First-principles data

| formula | space group | case | theory | remark | result |
|---|---|---|---|---|---|
| the aqueous cleavage of the Si-O bond of Si(CH3)3-OH (a cluster model of a low-k organosilicate) by water | - | 3 further explicit waters, in pure water, direct path with no adduct | ωB97M-V/SMD//B3LYP-D4 | this method missed its lab check | electronic complexation energy (reactant complex minus separated reactants) -27.4 kJ/mol; electronic energy of the transition state relative to the separated reactants (Si-O forms, Si-O breaks and 4 H transfers) 107.2 kJ/mol; electronic energy of the product complex relative to the isolated reactants -27.2 kJ/mol |
| Ga dangling bond backed by two As atoms and one O atom near the Al₂O₃ interface with the cation-terminated (001) face of In₀.₅Ga₀.₅As | - | 0.5 Å into the In0.5Ga0.5As from interface 1, the upper cation-terminated (001) face of In0.5Ga0.5As against Al2O3, total charge 0, reaction: Ga-H → H in one of that atom's back bonds | r2SCAN + transition-state theory with a kT/h prefactor | one path at one site in one model; the bonds that change differ from those named; not checked against measurements | log₁₀ of the forward reaction rate (s⁻¹) including zero-point energy at 125 °C -3.2; log₁₀ of the forward reaction rate (s⁻¹) including zero-point energy at 400 °C 3.6 |
| cubic gallium(III) arsenide | - | Ti interstitial, charge +1, spin 3/2, about Td symmetry, nucleus: Ti with 4 Ga at 2.63 Å and 6 As at 2.85 Å, part of the defect and with the most spin | PBEsol on HSE06 geometries | - | spin-up minus spin-down electron count in the atom's Voronoi cell 1.830 electrons |
| germanium-doped Hf₀.₇₅Zr₀.₂₅O₂ in the polar Pca2_1 phase, Ge on 6.25% of cation sites | - | zero stress, single Hf₂₃Zr₇Ge₂O₆₄ SQS, homogeneous polarization switching via the tetragonal phase | DFT (LDA) | not checked against measurements | transition-state energy for polarization switching, relative to the initial polar state 35.8 meV per formula unit; energy offset of the reversed-polarization state from the starting state, without dopant migration 7.4 meV per formula unit; spontaneous polarisation along c, taken as half the switched charge 49.3 μC/cm² |
| diamond(110):H | - | neutral Al atom on C's site, 1.07 nm² supercell | RPBE//r2SCAN+rVV10 | r2SCAN+rVV10 missed its lab check; includes a rearrangement of the surface | ΔE(5→2) for segregation between atomic layers (negative if favourable) -1.47 eV |
| Al8SbAs7 | F-43m | Pd on Al's site, an ordered alloy, on the 16e site with 3 As + 1 Sb neighbours at a mean 2.49 Å, with the pure elements as reservoirs | r2SCAN with HSE06 band edges | a lower state may be missing; not checked against measurements | formation energy ΔE_f with the Fermi level at the center of the bandgap 2.12 eV; defect charge state q (E_F at midgap) 0.00 e |
| bare (0001)-oriented ruthenium surface | - | C atom (bonded to O and S) of intact adsorbed COS, coverage = 0.99/nm2 | RPBE ΔSCF on r2SCAN+rVV10 geometries | not checked against measurements; at best metastable, as a reacted form is lower | C 1s CLS with the bare substrate's work function added, vs. gaseous COS (C site bonded to O and S) -3.59 eV |
| alpha-quartz silicon dioxide | P3₂21 | defect pair of a substitutional Mg impurity at the Si site and a K interstitial, most stable geometry for each charge state | hybrid DFT (HSE06) | the supercell may bias an open shell's anisotropy; depends on the cell's size; not checked against measurements | biaxial strain coefficient of the formation energy, (001) plane, tensile strain positive, charge state q = 0 -214 meV/%; strain derivative of the defect formation energy for uniaxial stress along [100] (tensile strain positive), charge state 0, minimum over defect orientations -156 meV/%; dE_f/dε for uniaxial stress ∥ [100] (ε > 0 in tension, q = 0, max. over orientations) -37 meV/% |
| an extra F atom in amorphous Hf41Si11N48 | - | mean over cells, no tunneling | r2SCAN + harmonic transition-state theory | not checked against measurements; a most stable site has a host atom moved to another place, and a lower one may have been missed; mostly host atoms move at a saddle, so the prefactor is poor; for H in metallic glasses such barriers are mostly above the measured ones; a learned potential made the glass; may be off by several orders of magnitude | log₁₀ D (D in m²/s) at 25 °C -53.9; log₁₀ D (D in m²/s) at 100 °C -44.5; log₁₀ D (D in m²/s) at 400 °C -27.7 |
| otherwise H-passivated (110) surface of Si | - | band of the Si-H stretch of SiH bonded to three Si (one mode per cell) beside the reacting site before the step SiH2Cl2(g) → SiHCl2* + H* (at two bonded surface atoms (bare Ge and bare Ge)), 1.3 nm² surface cell | DFT (PBEsol) | - | avg. bond length (stretching bonds) 1.510 Å |
| interfacial Ni at coincident Mo(110)/w-AlN(0001̄) (N-terminated) | - | Γ = 1/0.84 atoms/nm², 6:5 interface supercell, twisted by 19.5°, AlN lattice strained 1.4% and -0.6% | DFT (PBEsol) | the same calculation in r2SCAN missed its lab check; an idealized interface, with no sites tried inside the AlN | Rice-Wang change in work of separation per solute atom, solute on the Mo fracture surface (negative if embrittling) 0.16 eV |
| AlN(0001) surface precovered with 3/4 ML OH and 1/4 ML H₂O atop Al, with 2.0 HCl per nm² then adsorbed | - | removal of one surface atom as NH3(g), 1.00 nm² supercell | r2SCAN+rVV10 | not checked against measurements; a rebuilt layer, which a real surface needn't reach; an upper bound; the polar slab has an unscreened field; the starting surface has a lower form | removal energy at the easiest site found, with any ligands taken from the surface 3.18 eV |
| SiCl₄ on CO-covered, Si-terminated Mo₃Si(110) (CO coverage 3.0 nm⁻²) | - | supercell area of 1.35 nm² | r2SCAN+rVV10//rev-vdW-DF2 | the same calculation in rev-vdW-DF2 missed its lab check on clean surfaces | adsorption energy (negative values indicate binding) -0.51 eV; adsorption energy relative to that on the clean surface (positive = destabilized) -0.04 eV |
| reaction Ni(CH2CHCH2)(Cp)* → Ni(Cp)* + CH2CHCH2* on Al/Ni-terminated NiAl(110) precovered with 10.7 H per nm² | - | supercell area of 0.94 nm² | rev-vdW-DF2 | DFT didn't follow the whole path | Ni-C bond length in the transition state (breaking bond) 1.96 Å; abs(ν_imag) at the TS, rigid slab 40 cm^-1; net adsorbate charge at the transition state from Bader analysis 0.14 e; zero-point vibrational energy correction to the forward reaction barrier -0.03 eV |
| Mo | Im-3m | randomly placed Ru atoms on Mo sites, 6.0 per 100 lattice sites, atoms at rest, averaged over directions | PBEsol + Kubo-Greenwood | - | ρ_0 13.9 micro-ohm cm; residual electrical resistivity normalized by defect concentration 2.3 μΩ cm per % of sites |
| Hf(CpH)(NH2)Cl2 adsorbed on Hf/N-terminated HfN(100) | - | - | RPBE//rev-vdW-DF2 | the same calculation in rev-vdW-DF2 missed its lab check | reaction energy of formation from solid hafnium and the gases CH₄, HCl, NH₃ and H₂ 0.77 eV |
| monoclinic zirconium oxide | - | substitutional Si impurity at the Zr site, charge -1, C1 symmetry, local vibrational mode: the highest of 2, mainly a stretch of O-Si | RPBE at r2SCAN's lattice | its lab check passed, but had no case like this | harm. freq. 828 cm^-1 |
| initially bare diamond(100), with symmetric dimers (2×1), after adsorbing 7.9 HCl per nm² | - | reaction HCl(g) → HCl(surface, split or whole), 1.01 nm² cell | rev-vdW-DF2//r2SCAN+rVV10 | r2SCAN+rVV10 missed its lab check on metals; r2SCAN+rVV10's magnetism here may be an artefact | average reaction energy from zero to this coverage -3.09 eV; mean energy change of the reaction on going from 4.0 nm⁻² to this coverage -2.88 eV |
| otherwise clean GaN(101̄0) under −1.5% in-plane strain | - | reaction CH3* + H* → CH4(g) (recombinative desorption) at two bonded surface atoms (Ga-CH3 and N-H), 1.28 nm² supercell | r2SCAN+rVV10 | - | zero-point correction to the activation barrier -0.15 eV; zero-point vibrational energy (ZPVE) correction to the reaction energy for forming the separated products -0.08 eV |
| Cu(110) with B at the transition state for inward diffusion | - | B at 1.8 at./nm², between its strongest binding sites 0 to 2.15 Å and 2.15 to 4.3 Å under the surface | rev-vdW-DF2 | - | maximum displacement of the host atoms 1.12 Å; energy penalty for host lattice deformation 1.51 eV |
| Hf₀.₇₅Zr₀.₂₅O₂:Gd (Pca2₁, 6.25% cation-site substitution, 1.56% of O sites vacant for charge balance) | - | zero external stress, one Hf₂₃Zr₇Gd₂O₆₃ SQS supercell, one domain, index 1 for the long axis and 3 for the polar axis, pointing along P relative to fluorite | DFT (r2SCAN) | not checked against measurements | elastic stiffness coefficient c11 (Voigt notation) 359 GPa; elastic stiffness coefficient c22 (Voigt notation) 386 GPa; elastic stiffness coefficient c33 (Voigt notation) 383 GPa; elastic stiffness coefficient c23 (Voigt notation) 126 GPa; elastic stiffness coefficient c13 (Voigt notation) 109 GPa; elastic stiffness coefficient c12 (Voigt notation) 140 GPa |
| aqueous cleavage of the Si-H bond of Si-H at a corner of a ten-atom cage cut from silicon and capped with H, as on a (111) face (a cluster model of silicon) by OH⁻ with N(CH3)4⁺ | - | reactants plus 3 explicit H2O, preformed etchant complex conc. 1 M, associative mechanism | ωB97M-V/SMD//B3LYP-D4 | this method missed its lab check | ΔG_RC relative to isolated reactants (T = 25 °C) 23.8 kJ/mol; ΔG‡(TS1) vs. separated reactants (Si–O formation, 25 °C) 51.8 kJ/mol; relative free energy ΔG of the adduct IM1 at 25 °C (separated reactants taken as zero) 17.0 kJ/mol; Gibbs free energy of TS2 (Si–H bond cleavage) relative to the separated reactants at 25 °C 70.1 kJ/mol; Gibbs free energy of the second intermediate (bond cleaved, new group on the central atom) relative to the separated reactants at 25 °C 53.3 kJ/mol; Gibbs free energy of the product complex relative to the separated reactants at 25 °C -66.3 kJ/mol |
| amorphous In-Ga-Zn oxide (In:Ga:Zn = 10:1:1) | - | O atom (bonded to 4 In; 3.42 Å from the defect) at interstitial H (charge -1; as a hydroxyl; nearest metals In at 2.5 Å, In at 2.7 Å, In at 2.8 Å, Ga at 2.8 Å and Ga at 2.9 Å) | DFT (r2SCAN) | not checked against measurements; a learned potential made the glass; it may ionize in a larger cell; metals trap two of the electrons, and in HSE06 such forms are almost never as stable as charge +1; without the cell's charged background, about 0.2 eV higher per unit of positive charge; with the core hole its sign may differ | O 1s binding energy shift in the initial-state approximation, relative to the O mean in the pristine film -0.03 eV; initial-state O 1s core-level shift (CLS) from the same atom's binding energy in the pristine structure 0.03 eV |
| amorphous InGaZnO_x (In/Ga/Zn molar ratio 3/1/2) | - | Ga atom (bonded to 4 O; 3.65 Å from the defect) at an O vacancy holding two H (charge 0; as two H on metals; the missing O was bonded to 1 In and 2 Zn; nearest metals Zn at 2.0 Å, In at 2.0 Å, Zn at 2.3 Å, In at 3.2 Å and Ga at 3.5 Å) | HSE06 on r2SCAN geometries | such values missed their lab check; a learned potential made the glass | quadrupole interaction constant C_Q of the ⁷¹Ga nucleus 13.9 MHz |